Calculations on trigonal GdLi3Sb2 [P-3m1] with r2SCAN yield a sizes of spin moments (with spin-orbit coupling, Gd) of 7.04 μB. With r2SCAN, we obtain for Ta2VMo [P4/mmm] a sizes of spin moments (with spin-orbit coupling, V) of 1.48 μB. With r2SCAN, we obtain for tetragonal CrZr10Sb5 [I422] a sizes of spin moments (with spin-orbit coupling, Cr) of 3.08 μB. Calculations on tetragonal SnNb3Ti4 [P4/mmm] with r2SCAN yield a sizes of spin moments (with spin-orbit coupling, Ti) of 0.80 μB. With r2SCAN, we obtain for tetragonal Ir5FeMg2B2 [P4/mbm] a sizes of spin moments (with spin-orbit coupling, Fe) of 3.24 μB. With r2SCAN+rVV10, we obtain for orthorhombic NpZnCsSe3 [Cmcm] a sizes of spin moments (with spin-orbit coupling, Np) of 3.60 μB and a net spin moment (with spin-orbit coupling) of 3.88 μB per formula unit. With r2SCAN+U, we obtain for monoclinic WSi2O6 [C2/c] a sizes of spin moments (with spin-orbit coupling, W) of 0.89 μB and a net spin moment (with spin-orbit coupling) of 1.96 μB per formula unit. With r2SCAN, we obtain for orthorhombic SnFe6V5 [Immm] a sizes of spin moments (with spin-orbit coupling, Fe) of 2.41 μB and a net spin moment (with spin-orbit coupling) of 6.01 μB per formula unit. Calculations on LaCeO2Te [I4mm] with r2SCAN yield a sizes of spin moments (with spin-orbit coupling, Ce) of 0.91 μB and a net spin moment (with spin-orbit coupling) of 0.99 μB per formula unit. Calculations on tetragonal Sn2ScLa2 [P4/mbm] with r2SCAN yield a sizes of spin moments (with spin-orbit coupling, Sc) of 0.21 μB and a net spin moment (with spin-orbit coupling) of 0.63 μB per formula unit. With r2SCAN+U, we obtain for SnV2(P2O7)2 [P1] a sizes of spin moments (with spin-orbit coupling, V) of 1.53 μB and a net spin moment (with spin-orbit coupling) of 4.00 μB per formula unit. Calculations on double perovskite OsLa2LiO6 with r2SCAN yield a sizes of spin moments (with spin-orbit coupling, Os) of 1.29 μB. Calculations on triclinic VPdTe6 [P-1] with r2SCAN+rVV10 yield a sizes of spin moments (with spin-orbit coupling, V) of 1.79 μB. Calculations on monoclinic NpTl2Br8 [C2/m] with r2SCAN+rVV10 yield a sizes of spin moments (with spin-orbit coupling, Np) of 2.77 μB. Calculations on triclinic VTa2F12 [P-1] with r2SCAN+U+rVV10 yield a sizes of spin moments (with spin-orbit coupling, V) of 2.25 μB and a net spin moment (with spin-orbit coupling) of 3.00 μB per formula unit. Calculations on monoclinic VSnSr2O6 [P2_1/c] with r2SCAN+U yield a sizes of spin moments (with spin-orbit coupling, V) of 0.80 μB and a net spin moment (with spin-orbit coupling) of 1.00 μB per formula unit. With r2SCAN+rVV10, we obtain for monoclinic PaCu2Ra2Se5 [C2/m] a sizes of spin moments (with spin-orbit coupling, Pa) of 0.72 μB. With r2SCAN, we obtain for tetragonal AlPtFe2 [P4/mmm] a sizes of spin moments (with spin-orbit coupling, Fe) of 2.87 μB and a net spin moment (with spin-orbit coupling) of 5.46 μB per formula unit. Calculations on trigonal PtNpPH [P3m1] with r2SCAN yield a sizes of spin moments (with spin-orbit coupling, Np) of 3.16 μB and a net spin moment (with spin-orbit coupling) of 3.66 μB per formula unit. Calculations on K2TlUBr6 [C2/m] with r2SCAN+U yield a sizes of spin moments (with spin-orbit coupling, U) of 2.66 μB and a net spin moment (with spin-orbit coupling) of 2.90 μB per formula unit. Calculations on monoclinic Ni4Li3SbO8 [C2/m] with r2SCAN+U yield a sizes of spin moments (with spin-orbit coupling, Ni) of 1.67 μB and a net spin moment (with spin-orbit coupling) of 4.00 μB per formula unit. Calculations on orthorhombic PuLa2N4 [Pbam] with r2SCAN yield a sizes of spin moments (with spin-orbit coupling, Pu) of 1.86 μB. Calculations on orthorhombic NpZnBa2S5 [Cmc2_1] with r2SCAN+rVV10 yield a sizes of spin moments (with spin-orbit coupling, Np) of 2.75 μB. Calculations on rhombohedral NpNBr [R-3m] with r2SCAN+rVV10 yield a sizes of spin moments (with spin-orbit coupling, Np) of 2.34 μB. Calculations on tetragonal Hg5Mn2 [P4/mbm] with r2SCAN yield a sizes of spin moments (with spin-orbit coupling, Mn) of 4.28 μB. With r2SCAN+U, we obtain for rhombohedral NpGa2InI6 [R3] a sizes of spin moments (with spin-orbit coupling, Np) of 3.74 μB and a net spin moment (with spin-orbit coupling) of 3.89 μB per formula unit. Calculations on VIrPd2 [Ama2] with r2SCAN yield a sizes of spin moments (with spin-orbit coupling, V) of 0.94 μB. Calculations on cubic MnWV2 [F-43m] with r2SCAN yield a sizes of spin moments (with spin-orbit coupling, W) of 0.32 μB, a sizes of spin moments (with spin-orbit coupling, Mn) of 1.49 μB and a net spin moment (with spin-orbit coupling) of 0.68 μB per formula unit. With r2SCAN, we obtain for monoclinic In5Cr2Hf4 [P2/m] a sizes of spin moments (with spin-orbit coupling, Cr) of 2.67 μB and a net spin moment (with spin-orbit coupling) of 4.85 μB per formula unit. Calculations on monoclinic PuTlO4 [P2_1/c] with r2SCAN+U yield a sizes of spin moments (with spin-orbit coupling, Pu) of 0.93 μB. Calculations on orthorhombic IrCeSb [Pnma] with r2SCAN yield a sizes of spin moments (with spin-orbit coupling, Ce) of 0.75 μB. Calculations on Hf3Cr2Mn7 [R-3m] with r2SCAN yield a sizes of spin moments (with spin-orbit coupling, Cr) of 2.57 μB.